Calculated properties

Compound	Symmetry	Case	Functional	Result	expt.
Ca3Ga2Ge2	Immm, no. 71	-	r²SCAN	ρ 4.01 g/cm³; ΔE vs. competing phases -16 meV atom⁻¹; cohesive energy (E_coh) 3.52 eV atom⁻¹; density of states at the Fermi energy 0.24 per eV per atom	-
La3SiSn2	C2/m, no. 12	-	r²SCAN	ρ 6.25 g/cm³; ΔE vs. competing phases 25 meV atom⁻¹; cohesive energy (E_coh) 4.69 eV atom⁻¹; density of states at the Fermi energy 0.56 per eV per atom	-
filled skutterudite As12LaRu4	Im-3, no. 204	-	r²SCAN	ρ 7.67 g/cm³; ΔE vs. competing phases -20 meV atom⁻¹; cohesive energy (E_coh) 4.30 eV atom⁻¹; density of states at the Fermi energy 0.40 per eV per atom	-
IrScZn2	F-43m, no. 216	-	PBE	ρ 9.63 g/cm³; cohesive energy (E_coh) 3.85 eV atom⁻¹; density of states at the Fermi energy 0.59 per eV per atom	-
WC-type tantalum mononitride	-	-	r²SCAN	ρ 15.03 g/cm³; ΔE vs. competing phases 22 meV atom⁻¹; cohesive energy (E_coh) 7.71 eV atom⁻¹; density of states at the Fermi energy 0.027 per eV per atom	TaN (hexagonal, P-62m): cohesive energy 7.8 eV per atom (atomization enthalpy at 298 K, thermochemical cycle); TaN (ε, hexagonal, P-62m): density 13800 kg/m³
F7LaMn2	I4/mmm, no. 139	-	r²SCAN	ρ 5.37 g/cm³; ΔE vs. competing phases 77 meV atom⁻¹; cohesive energy (E_coh) 5.12 eV atom⁻¹	-
CaO6Pb2Te	P2_1/c, no. 14	-	r²SCAN	ρ 7.90 g/cm³; ΔE vs. competing phases 10 meV atom⁻¹; cohesive energy (E_coh) 4.42 eV atom⁻¹	CaO6Pb2Te (monoclinic): density 7.888 g/cm³ (X-ray density)
B6IrW	P3m1, no. 156	without spin polarization	r²SCAN	ρ 10.53 g/cm³; cohesive energy (E_coh) 6.67 eV atom⁻¹; density of states at the Fermi energy 0.29 per eV per atom	-